## amorphous Al2O3 surface at a coverage of 7.2 OH per nm², surface Al atom (bonded to 4 O, and to N of the adsorbate; 1.7 Å below the adsorbate-free surface's top heavy atom) beside intact adsorbed Mo(NtBu)2(NMe2)2, adsorbed at a surface density of 0.45 × 10¹⁴ per cm²
HSE06 ΔSCF on r2SCAN+rVV10 geometries results
remark: its lab check passed, but had no case like this; one small patch, and a learned potential made the glass; the surface is metastable, as it has a lower form; its calibration, in a metal, may not carry over; at best metastable, as a reacted form is lower; a bond of the surface opens
binding energy E_b of the aluminum 2p3/2 level with respect to the vacuum level of the surface without adsorbates (calibrated to one measured line): 79.55 eV